First-principles data

Q: What does r2SCAN+rVV10 give for triclinic C₂₀H₁₆Cu₂N₄O₂₁V₈ [P1̄, triclinic]?
A: The 11 component of the elastic stiffness tensor in Voigt notation is 51.5 GPa, the 12 component of the elastic stiffness tensor in Voigt notation is 14.4 GPa, the 13 component of the elastic stiffness tensor in Voigt notation is 14.6 GPa, the 22 component of the elastic stiffness tensor in Voigt notation is 31.7 GPa, the 23 component of the elastic stiffness tensor in Voigt notation is 11.3 GPa and the 33 component of the elastic stiffness tensor in Voigt notation is 71.3 GPa.

Task: estimate the DFT-r2SCAN result for MgSc2Hf3N6 [C2/m].
Answer: 46 component of the elastic stiffness tensor in Voigt notation 8.4 GPa

Task: estimate the DFT-r2SCAN result for Pt2Cu2Ge [R-3m].
Answer: 11 component of the elastic stiffness tensor in Voigt notation 314 GPa, 12 component of the elastic stiffness tensor in Voigt notation 171 GPa, 13 component of the elastic stiffness tensor in Voigt notation 146 GPa, 33 component of the elastic stiffness tensor in Voigt notation 224 GPa, 44 component of the elastic stiffness tensor in Voigt notation 58.0 GPa and 14 component of the elastic stiffness tensor in Voigt notation -34.4 GPa

Q: What does DFT-r2SCAN give for monoclinic La₂IrZn intermetallic [P2₁/m, monoclinic] (remark: elastically unstable)?
A: The 44 component of the elastic stiffness tensor in Voigt notation is -7.9 GPa, the 55 component of the elastic stiffness tensor in Voigt notation is 11.7 GPa, the 66 component of the elastic stiffness tensor in Voigt notation is 16.0 GPa, the 15 component of the elastic stiffness tensor in Voigt notation is -1.5 GPa, the 25 component of the elastic stiffness tensor in Voigt notation is 0.6 GPa and the 35 component of the elastic stiffness tensor in Voigt notation is -0.5 GPa.

Q: What does r2SCAN+rVV10 give for La6As2Se3S [C2/m]?
A: The 46 component of the elastic stiffness tensor in Voigt notation is -12.1 GPa.

Q: What does r2SCAN+rVV10 give for monoclinic AsBaS₂ [P2₁/c, monoclinic]?
A: The 46 component of the elastic stiffness tensor in Voigt notation is 3.2 GPa.

Task: estimate the DFT-r2SCAN result for tetragonal HfZrTiIn intermetallic [P4/nmm, tetragonal].
Answer: 11 component of the elastic stiffness tensor in Voigt notation 152 GPa, 12 component of the elastic stiffness tensor in Voigt notation 96.4 GPa, 13 component of the elastic stiffness tensor in Voigt notation 62.0 GPa, 33 component of the elastic stiffness tensor in Voigt notation 135 GPa, 44 component of the elastic stiffness tensor in Voigt notation 65.4 GPa and 66 component of the elastic stiffness tensor in Voigt notation 96.6 GPa

Task: estimate the DFT-r2SCAN result for orthorhombic MnB₄ (manganese tetraboride) [Pnnm, orthorhombic].
Answer: 11 component of the elastic stiffness tensor in Voigt notation 555 GPa, 12 component of the elastic stiffness tensor in Voigt notation 82.6 GPa, 13 component of the elastic stiffness tensor in Voigt notation 107 GPa, 22 component of the elastic stiffness tensor in Voigt notation 937 GPa, 23 component of the elastic stiffness tensor in Voigt notation 86.0 GPa and 33 component of the elastic stiffness tensor in Voigt notation 538 GPa